Simulation summary

LaMn2AlGaC (P4mm) by LDA -> magnetic moment per atom 0.26 Bohr magnetons per atom
L12 Fe3Ga (Pm-3m), +2% biaxial strain in the (001) plane by HSE06 -> magnetic moment per atom 2.13 Bohr magnetons per atom
MgTi₂Cu₃ (P4/mmm, no. 123) by LDA -> magnetic moment per atom 0.15 Bohr magnetons per atom
NdOs₂Al₂B (P4/mmm, no. 123) by PBEsol+SOC (remark: doubtful) -> magnetic moment per atom 0.00 Bohr magnetons per atom